1. isolated Pt adatom on Au(111) at an A step (square microfacet): GGA-PBEsol (remark: the same calculation in r2SCAN+rVV10 missed its lab check on barriers) hopping barrier on the upper terrace 0.173 eV, hopping barrier along the step's foot 0.827 eV, barrier for descending the step by a hop, from its upper edge 0.699 eV, Ehrlich-Schwoebel barrier by a hop (descent saddle less terrace saddle) 0.366 eV, barrier for descending the step by exchange, from its upper edge 0.044 eV, Ehrlich-Schwoebel barrier by exchange (descent saddle less terrace saddle) -0.289 eV
2. Si(001)-(2×1) surface terminated with hydrogen except at the reaction site, band of the umbrella of GeH3 bonded to Ge (mixed with the umbrella of GeH3 bonded to Si; one mode per cell) at the reacting site after the step Ge2H6(g) → GeH3* + GeH3* (at the two atoms of one dimer (bare Si and bare Ge)), 2.4 nm² per periodic cell: r²SCAN+rVV10 (remark: the product may have lower forms) harmonic wavenumber 763 cm-1, harmonic wavenumber with D in place of H 548 cm-1
3. InAlP2 (P-4m2), Sn on Al's site: HSE (remark: a lower state may be missing; a charge may not be stable; this method missed its lab check on levels) emission width at 300 K (hole capture at charge 0) 0.34 eV
4. (100) surface of Si<sub>0.5</sub>Ge<sub>0.5</sub> in the 2×1 reconstruction with one H at each end of every dimer, etch step F2(g) → F (on a further Si) + F (on the site's own Ge), with the surface's Si-Ge and Ge-Si parted, and Si-Ge formed (the first reaction of F2 near the Ge-Ge back bond of (*Ge)(*Si)(*SiH)GeH), at a site with one Ge that starts bonded to H at 1.54, Si at 2.40, Si at 2.46 and Ge at 2.44 Å, 1.22 nm² cell: HSE06-D3(BJ)//r²SCAN+rVV10 (remark: not checked against measurements; one random arrangement of the alloy) reaction energy (from the separated reactants to the product) -5.57 eV
5. single Nb adatom on a free-standing pristine 1T-SnS<sub>2</sub> monolayer: RPBE on r²SCAN+rVV10 geometries (remark: not checked against measurements; may not be converged; assumes that the spin changes freely; a lower state that displaces an atom of the sheet isn't counted) barrier to pass through the sheet from its deepest site 1.43 eV
6. interstitial B at the coincidence interface of tetragonal MoSi2(110) with β-Si3N4(0001), one impurity atom per 0.53 nm², near-coincidence match of 3:1 surface cells, in-plane rotation 29.9°, misfit accommodated by straining Si<sub>3</sub>N<sub>4</sub> 3.1% and 2.8%: r²SCAN (remark: not checked against measurements; an idealized interface, with no sites tried inside the Si3N4) segregation energy from an interstitial site in bulk MoSi2 (negative if bound) (most stable site) -2.95 eV
7. H-covered Ru(0001) (θ = 1 ML, fcc sites), N atom (in C12H31MoN4, which has no bond to the surface; bonded to H, 2 C and Mo) of reacted Mo(NtBu)2(NMe2)2 (turned into C12H31MoN4 (with H from the slab, with no bond to the surface)), surface concentration Γ = 0.63 nm⁻²: r²SCAN ΔSCF on r²SCAN+rVV10 geometries (remark: its lab check passed, but had no case like this; other products may be lower; a charge-transfer final state, so the main line may lie higher) core-level N 1s binding energy (from the Fermi level, calibrated to one measured line) 400.75 eV
8. Al₈SbAs₇ (F4̄3m, no. 216), Al-site Bi, ordered alloy, 16e site, 4 As neighbours at a mean 2.48 Å: r²SCAN with HSE06 band edges (remark: a charge may not be stable) highest stable charge 2 e
9. α-Al<sub>2</sub>O<sub>3</sub> with a hydroxylated (0001) facet carrying terminal OH at 5.1 nm⁻² and bridged OH at 5.1 nm⁻², C atom (in C9H24HfN3; bonded to 3 H and C; one of 3 alike) of the adsorbed product of the step O-H* + Hf(NEtMe)4 → O-Hf(NEtMe)3* + HNEtMe, surface concentration Γ = 0.73 nm⁻²: HSE06 ΔSCF on r²SCAN+rVV10 geometries (remark: its lab check passed, but had no case like this; the product may have lower forms) core-level C 1s binding energy (from the vacuum level of the adsorbate-free surface, calibrated to one measured line) 289.71 eV
10. 4H-CSi, B<sub>C</sub>–Ge<sub>Si</sub> center, 4H polytype, charge 0, spin 1/2, on the hexagonal site of Si and the quasi-cubic site of C, about C1 symmetry, nucleus: Si with 4 C at 1.88 to 1.89 Å, 4.81 Å from the atom with the most spin: r²SCAN on HSE06 geometries (remark: rough, as it's sensitive to the k-mesh; the isotropic part lacks core polarization) isotropic ²⁹Si hyperfine coupling a 8.24 MHz, axial ²⁹Si hyperfine coupling b (A∥ = a + 2b) -2.57 MHz
11. hydroxylated wurtzite ZnO(0001), with 5.6 bridging OH per nm², Si atom (bonded to 3 H and N) of intact adsorbed trisilylamine, coverage 0.92 per nm²: r²SCAN on r²SCAN+rVV10 geometries (remark: the slab has an unscreened polarization field; at best metastable, as a reacted form is lower; a bond of the surface opens) Bader charge of Si (ground state) 2.72 e, Bader charge of Si (with the core hole, counting its charge) 1.92 e, adsorbate's gain of Bader electrons with the core hole (which overstates the charge transfer) 0.27
12. W(110) (clean surface), N atom (in CH3N; bonded to C, and to 3 W of the surface) of the adsorbed product of the step NMe2* → NMe* + CH3* (earlier: NMe2 is adsorbed alone), surface concentration Γ = 0.88 nm⁻²: RPBE ΔSCF on r²SCAN+rVV10 geometries (remark: its lab check passed, but had no case like this; the product may have lower forms) core-level N 1s binding energy (from the Fermi level, calibrated to one measured line) 397.58 eV
13. amorphous InGaZnO_x (In/Ga/Zn molar ratio 2/1/3), O atom (neighbours Ga at 1.82 Å (which has 4 O), Zn at 1.90 Å (4 O), In at 2.21 Å (6 O), In at 2.63 Å (6 O)), quenched sample no. 3, free of defects, convolved with a 1 eV broadening function, energies calibrated on the observed peak of ZnO: LAK with a full core hole on r²SCAN geometries (remark: such values missed their lab check; a learned potential made the glass) onset of the O K-edge absorption (where the cross-section reaches 0.25 Mb) 532.12 eV, centroid of the O K-edge absorption (over 528 to 548 eV) 538.54 eV, peak energy of the O K-edge absorption (1st of 3 peaks) 533.8 eV, peak energy of the O K-edge absorption (2nd of 3 peaks) 538.2 eV, peak energy of the O K-edge absorption (3rd of 3 peaks) 546.0 eV
14. interstitial F in amorphous In-Zn oxide (In:Zn = 1:2), at a site where it rests at charge -1 as a fluoride ion, with F bonded to In at 2.21 Å, In at 2.23 Å, Zn at 2.33 Å, Fermi level at the conduction band minimum, against ½F2: DD-PBE0 (remark: a learned potential made the glass; not checked against measurements; one site in one model) formation energy (charge -1) -3.26 eV
15. clean Al(110) + 2.2 O/nm², recoil ejection of AlO from the surface, collective kick of the AlO unit (shared ligands in) along the surface normal, outward, 6 Al–Al, 1 Al–O and 2 O–Al bonds to the surface, Al at −1.29 Å relative to the highest atom, 0.90 nm² cell, 0 K, one 8.59 eV trajectory, departing species = kicked atoms with ligands that went along, minus any shed: r²SCAN molecular dynamics magnetic moment within the departing fragment's atomic spheres (at 108.7 fs) 0.08 μB, magnetic moment within the departing fragment's atomic spheres (at 147.5 fs) 0.11 μB, magnetic moment within the departing fragment's atomic spheres (at 150.5 fs) 0.11 μB, magnetic moment within the departing fragment's atomic spheres (at 153.5 fs) 0.12 μB, magnetic moment within the departing fragment's atomic spheres (at 156.5 fs) 0.12 μB
16. Zn-substituted m-phase ZrO<sub>2</sub> (P21/c) with a Zn cation fraction of 3.12% and a compensating O-vacancy fraction of 1.56%, epitaxial constraint: polar phase (111), biaxial strain +2%, orientation of lowest energy for this phase, 1 SQS, Zr<sub>31</sub>ZnO<sub>63</sub>: HSE06 on r²SCAN+rVV10 geometries (remark: not checked against measurements) energy relative to the polar Pca21 film -14.2 meV per formula unit
17. AlMo<sub>3</sub> (Pm-3n), Sc<sub>Mo</sub> center: r²SCAN Bader charge of Sc 1.30 e, magnetic moment of Sc 0 μB, relaxation volume 4.6 Å³, shortest Sc-Mo distance 2.52 Å, shortest Sc-Al distance 2.78 Å
18. the first intermediate in the aqueous cleavage of the Si-N bond of SiF2-NH in the ring SiF2NH(SiH2NH) (a cluster model of silicon nitride) by H3PO4, 3 further explicit waters, etchant at 1 mol/L, associative path; at this point: adduct: ωB97M-V/SMD//B3LYP-D4 Si-N Wiberg bond order (bond to the leaving group) 0.70, intrinsic atomic orbital charge on the central Si 1.89 e, intrinsic atomic orbital charge on the leaving N -1.17 e, Si-O Wiberg bond order (new bond) 0.38
19. clean Ge(001)-(2×1) apart from the reaction site, reaction AlCl2* → AlCl* + Cl* (decomposition of an adsorbed fragment; the group's Cl moves to a surface Ge atom that is bonded to its site, and its Al atom bonds to a surface Ge atom that is two bonds from its site) at neighbouring atoms of two dimers in one row (Ge-AlCl2 and Ge-Cl), in-plane supercell area 2.56 nm²: HSE06-D3(BJ)//r²SCAN+rVV10 (remark: not checked against measurements; a state with two lone dangling bonds may have a lower, spin-polarized form; the surface rearranged as it relaxed) reaction energy 0.97 eV
20. rutile (O<sub>2</sub>Ti), Ni<sub>Ti</sub> center, spin state with total moment 0 μB for defect charge 0 and 1 μB for defect charge -1: HISS (remark: the same atoms are lower as another defect; the spin is unsure; a lower electronic state was found; depends on the cell's size; such barriers missed their lab check, and real ones can be far lower) Marcus capture barrier (electron capture at charge 0) 1.23 eV
21. cubic O<sub>3</sub>Sc<sub>2</sub> (Ia-3), V<sub>Sc</sub>–H<sub>i</sub> center, charge -2, C1 symmetry, atom: the defect's H, with 1 O as neighbours: r²SCAN distance H···O (to the nearest acceptor that the O-H faces) 1.93 Å, distance O···O (to the nearest acceptor that the O-H faces) 2.81 Å, angle O-H···O (to the nearest acceptor that the O-H faces) 147 degrees
22. In-on-Hf substitutional defect near the amorphous HfO<sub>2</sub>/amorphous InGa<sub>3</sub>Zn<sub>2</sub>O<sub>8</sub> heterointerface, interface 1, depth 5.7 Å into a-HfO<sub>2</sub>, 7 oxygen neighbors: r²SCAN (remark: one site in one model; a metastable level in HSE06; the glass itself may hold the carrier; involves a charge at which the stack's own anions bond to each other; the same calculation in HSE06 missed its lab check) transition level above valence band of amorphous InGa3Zn2O8 (+1/0) 0.90 eV
23. fcc Ni, diffusion of the Si<sub>Ni</sub>-V<sub>Ni</sub> complex, path: the lowest for long-range travel: GGA-PBEsol (remark: a rival form or path lies close; the same calculation in RPBE missed its lab check) lowest principal value of the saddle's elastic dipole less the ground state's orientation average (positive if it expands the crystal) -0.9 eV, middle principal value of the saddle's elastic dipole less the ground state's orientation average (positive if it expands the crystal) 0.2 eV, highest principal value of the saddle's elastic dipole less the ground state's orientation average (positive if it expands the crystal) 7.7 eV
24. amorphous In-Ga oxide (In:Ga = 1:2), Ga atom (bonded to 5 O; 3.41 Å from the defect) at an O vacancy holding one H (charge -1; as H on metal; the missing O was bonded to 3 Ga; nearest metals Ga at 1.6 Å, In at 2.2 Å, Ga at 2.3 Å, Ga at 2.9 Å and Ga at 3.4 Å): r²SCAN (remark: not checked against measurements; a learned potential made the glass; metals trap two of the electrons, and in HSE06 such forms are almost never as stable as charge +1; without the cell's charged background, about 0.2 eV higher per unit of positive charge; with the core hole its sign may differ) initial-state Ga 1s binding-energy shift (relative to its element's mean in the defect-free film) 0.02 eV, initial-state Ga 1s binding-energy shift (relative to the same atom without the defect) -0.05 eV
25. Si<sub>2</sub>Cl<sub>6</sub>* scission to SiCl<sub>2</sub>SiCl<sub>3</sub>* + Cl* on Si-terminated PtSi (011) (axis convention b < a < c) precovered by 15.8 Si nm⁻², slab cell with a surface area of 1.58 nm²: optB88-vdW//rev-vdW-DF2 (remark: the same calculation in rev-vdW-DF2 missed its lab check on clean surfaces' barriers; the search may have missed a lower arrangement of the layer; DFT didn't follow the whole path) activation barrier from the adsorbed reactant 0.49 eV, energy of the transition state relative to the gas-phase reactant -0.26 eV
26. In on Si's site near the interface of pseudomorphic Si0.75Ge0.25 on Si(001), 2.0 Å into the Si from interface 1, at a site bonded to 4 Si, Fermi level at the VBM of Si0.75Ge0.25, against tetragonal In and Si: HISS (remark: one site in one model; a hybrid's energy for a metal is a doubtful reference; not checked against measurements) formation energy (charge 0) 1.83 eV, formation energy (charge -1) 1.79 eV
27. a-MgAl<sub>2</sub>O<sub>4</sub>, one Kr atom, at one cell's bottleneck, in a ring of 5 Al and 5 O atoms, centred 1.59 Å from the nearest atom of the undisturbed glass, closest contact Kr to O 2.54 Å: r²SCAN+rVV10 (remark: not checked against measurements; a learned potential made the glass; bonds of the glass change; a lower path may be missing; the top is approximate, as no saddle converged) barrier to permeation (highest point of the easiest path through the glass, relative to the free gas) 5.22 eV, barrier to diffusion (highest point of the easiest path through the glass, relative to the lowest site) 4.05 eV, zero-point correction to the barrier to permeation 0.03 eV
28. beta-N<sub>4</sub>Si<sub>3</sub> (P6<sub>3</sub>/m), Ti<sub>Si</sub> center, charge state q = 0: HSE06 (partly with r²SCAN force constants) + T-matrix (remark: not checked against measurements; this method makes the pure crystal's conductivity far too high) lowest resonant phonon-scattering frequency (sharp or broad, from the scattering phase shifts) 6.6 THz
29. bare surface of amorphous InGaZnO<sub>4</sub>, reaction SiH(NMe2)3 → SiH(NMe2)2* + NMe2* (dissociative adsorption), A<sub>cell</sub> = 1.16 nm²: transition-state theory on HSE06-D3(BJ)//r²SCAN+rVV10 (remark: r2SCAN+rVV10 missed its lab check on barriers; a higher saddle may lie on the way; one patch of a glass that a learned potential made) log10 of the rate constant of crossing the barrier in s⁻¹ (from the adsorbed state, 100 °C) -5.0, log10 of the rate constant of crossing the barrier in s⁻¹ (from the adsorbed state, 200 °C) -1.3, log10 of the rate constant of crossing the barrier in s⁻¹ (from the adsorbed state, 300 °C) 1.1, log10 of the rate constant of crossing the barrier in s⁻¹ (from the adsorbed state, 400 °C) 2.9
30. HfO<sub>4</sub>Si (I4<sub>1</sub>/amd), Al<sub>Si</sub>–La<sub>Hf</sub> center, charge -1, spin 1/2, about C1 symmetry, nucleus: Hf with 8 O at 2.05 to 2.30 Å, 2.05 Å from the atom with the most spin: DD-PBE0 on HSE06 geometries (remark: the isotropic part lacks core polarization) isotropic ¹⁷⁷Hf hyperfine coupling a -19.3 MHz, axial ¹⁷⁷Hf hyperfine coupling b (A∥ = a + 2b) 0.40 MHz
31. monoclinic ZrO2 (P21/c), Nb on Zr's site next to a vacancy of Zr, charge -3, atom: O with 2 Zr at 1.93 to 2.02 Å, 2.1 Å from the defect: r²SCAN ΔSCF (remark: such values missed their lab check) core-level O 1s binding-energy shift (relative to the same site in the perfect crystal) -1.35 eV, core-level O 1s binding-energy shift (relative to the mean over O's sites in the perfect crystal) -1.57 eV, initial-state part of the O 1s shift (relative to the same site in the perfect crystal) -1.22 eV, final-state (screening) part of the O 1s shift (relative to the same site in the perfect crystal) -0.13 eV
32. amorphous Al2O3 on β-Ga2O3(-201), O atom (bonded to 3 Al at 1.76 to 2.08 Å; 4.8 Å from the defect's centre; 3.5 Å into the amorphous Al2O3 from the other interface) at an O vacancy (charge 0; 5.4 Å into the amorphous Al2O3 from the interface) in a stack: HSE (remark: one small model of the interface; the glass has partly ordered) intrinsic-atomic-orbital (IAO) charge of O (ground state) -0.89 e